SrScRhS4 (P21/m) | r2SCAN | formation energy: -1.67 eV per atom
(11-20)-oriented intermetallic FeCuGa surface (P6_3/mmc, No. 194) | r2SCAN | surface energy: 1.52 J/m²
intermetallic SrIn2 (P6_3/mmc, No. 194) | r2SCAN | theoretical band gap: 0.00 eV
InAlNbTe5 (indium aluminum niobium telluride) (P-1, No. 2) | r2SCAN+rVV10 (remark: the magnetic order is undecided) | magnetic moment: 0.06 μB per atom
Cr4WO12 (chromium tungsten oxide) (C2/c, No. 15) | r2SCAN+U | magnetic moment: 0.00 μB per atom
TaVGe2 (tantalum vanadium germanide) (Pnnm, No. 58) | r2SCAN | volume: 15.4 Å³ per atom
In1 N1 O4 Sr1 (P-1, No. 2) | r2SCAN | density: 4.83 g/cm³ | energy above competing phases: 81 meV/atom
intermetallic Fe2PdAg (I4/mmm, No. 139) | r2SCAN | formation energy: 0.15 eV per atom